DFT results

## K4IrO5 [I4]
DFT-r2SCAN results
magnetic moment per atom: 0.0 μ_B/atom

## NiPd6Ga [Cmmm, no. 65]
DFT-r2SCAN results
magnetic moment per atom: 0.0 μ_B/atom

## K3MoH8 [I-42m]
DFT-r2SCAN results
magnetic moment per atom: 0.0 μ_B/atom

## Sr2CrO4 [Pna2_1, no. 33]
r2SCAN+U results
magnetic moment per atom: 0.3 μ_B/atom

## KCaPuBr6 [P-31c]
r2SCAN+U results
magnetic moment per atom: 0.6 μ_B/atom

## Nb2VSb [Ama2]
DFT-r2SCAN results
magnetic moment per atom: 0.0 μ_B/atom

## MnAu5Zn [P4/mmm, no. 123]
DFT-r2SCAN results
magnetic moment per atom: 0.0 μ_B/atom

## K2Fe(AsO4)2 [P-3, no. 147]
r2SCAN+U results
magnetic moment per atom: 0.0 μ_B/atom

## Sr2Fe2P2N [C2/m, no. 12]
DFT-r2SCAN results
magnetic moment per atom: 0.0 μ_B/atom

## EuRh2Ga8 [Pbam, no. 55]
DFT-r2SCAN results
magnetic moment per atom: 0.0 μ_B/atom

## Sc4CoNi2Zn [R-3m, no. 166]
DFT-r2SCAN results
magnetic moment per atom: 0.0 μ_B/atom

## Rb2La2PaS6 [C2/m, no. 12]
r2SCAN+rVV10 results
magnetic moment per atom: 0.1 μ_B/atom

## FrCe2Br8 [P-1]
r2SCAN+U results
magnetic moment per atom: 0.1 μ_B/atom

## LaUCd2Sb2O2 [P4mm, no. 99]
DFT-r2SCAN results
magnetic moment per atom: 0.4 μ_B/atom

## Na2OsBr6 [P2_1/c, no. 14]
r2SCAN+rVV10 results
magnetic moment per atom: 0.0 μ_B/atom

## Sr5Ru2N7 [P-1, no. 2]
DFT-r2SCAN results
magnetic moment per atom: 0.0 μ_B/atom

## CrP2O7 [P-1]
r2SCAN+U results
magnetic moment per atom: 0.0 μ_B/atom

## Ni2Zn [C2/m]
DFT-r2SCAN results
magnetic moment per atom: 0.2 μ_B/atom

## Sr2MgSbO6 [R-3, no. 148]
DFT-r2SCAN results
magnetic moment per atom: 0.1 μ_B/atom

## Rb3Mg2NpSe6 [C2/m, no. 12]
r2SCAN+rVV10 results
magnetic moment per atom: 0.0 μ_B/atom

## TiCoRuGe [F-43m, no. 216]
DFT-r2SCAN results
magnetic moment per atom: 0.0 μ_B/atom

## Co5Ni2Rh [Pmmn]
DFT-r2SCAN results
magnetic moment per atom: 1.4 μ_B/atom

## Ca2BiHfO6 [R3]
DFT-r2SCAN results
magnetic moment per atom: 0.0 μ_B/atom

## Sr2VMoO6 [Cmmm]
r2SCAN+U results
magnetic moment per atom: 0.0 μ_B/atom

## Cs3Ta2Ni3S8 [C2, no. 5]
r2SCAN+rVV10 results
magnetic moment per atom: 0.2 μ_B/atom

## Sr2ZnPtO6 [R-3]
DFT-r2SCAN results
magnetic moment per atom: 0.2 μ_B/atom

## NiPdPt2 [P4/mmm, no. 123]
DFT-r2SCAN results
magnetic moment per atom: 0.5 μ_B/atom

## Mn2CrSe4 [P-1, no. 2]
DFT-r2SCAN results
magnetic moment per atom: 0.0 μ_B/atom

## Rb2U3NpO12 [R-3m, no. 166]
DFT-r2SCAN results
magnetic moment per atom: 0.1 μ_B/atom

## ordered W0.5Mo0.5Co3 [P-6m2, no. 187]
DFT-r2SCAN results
magnetic moment per atom: 0.0 μ_B/atom

## Na2Ca3NpO6 [C2/m]
DFT-r2SCAN results
magnetic moment per atom: 0.0 μ_B/atom

## AmPN3 [C2221]
DFT-r2SCAN results
magnetic moment per atom: 1.0 μ_B/atom